PET-OMat-S+D3(BJ) (machine-learned potential) run on InGaLu3N5 (No. 44) finished: lowest zone-centre optic mode frequency (negative when imaginary) = -134.3 cm^-1
r²SCAN+D3(BJ) run on ordered Hf0.25Zr0.25Ti0.5S2 (No. 156), uniaxially strained by -1% along [11-20] finished: lowest zone-centre optic mode frequency (negative when imaginary) = 20.72 cm^-1